First-principles data

Formula & Symmetry & Case & Method & Remark & Result \\
\hline
BaSrZnSi & R3m & - & PBEsol & - & lowest zone-center optical phonon frequency (negative if imaginary) 66.30 cm-1 \\
TiNb5Al2C4 & P3m1 & - & mBEEF & doubtful: it includes the strain energy of another functional's geometry & formation energy per atom -0.66 eV atom⁻¹ \\
LT-TiPtGe & - & +0.8% (001) biaxial strain & PBEsol & - & volume per atom 17.3 Å³/atom \\
Ta3Mn2Fe & P4/mmm & - & optB88-vdW+SOC & - & net magnetic moment μ 0.10 μB/atom \\